crystal	symmetry	case	method	remark	distance between Ag and its nearest neighbor Te in the -2 charge state [angstrom]	Ag off-site displacement, q = -2 [angstrom]	distance between Ag and its nearest neighbor Te in the -4 charge state [angstrom]	Ag off-site displacement, q = -4 [angstrom]
2H-molybdenum ditelluride	P6₃/mmc	Ag substituting for Mo (AgMo)	DD-RSH-CAM	this charge state isn't settled	2.67	0.57	2.66	0.58